PBEsol predicts that monoclinic Mg2HgIn2Ga in Pm has a calculated density of 6.970 g/cm³, a ⟨dNN⟩ of 2.924 Å, a unit cell dimension a of 6.357 Å, a b of 4.513 Å, a c lattice constant of 9.111 Å and a β (conventional cell) of 90.11 deg.